Calculations on gallium nitride with an a-Sc0.9P0.1O1.6 overlayer with r²SCAN (remark: a learned potential made the glass) yield a dielectric film density of 3.462 g/cc and a gate dielectric optical permittivity ε_opt of 3.839.